{"formula": "ScAlCO", "sg": "P6₃mc", "xc": "r²SCAN+D4", "ΔE_f [eV atom⁻¹]": -1.96}